DFT results

Sc5Ni4Ge4Si2 [No. 71]; r²SCAN; optical reflectivity R at 450 nm 48 %; optical reflectivity R at 550 nm 50 %; optical reflectivity R at 633 nm 51 %; optical reflectivity R at 650 nm 50 %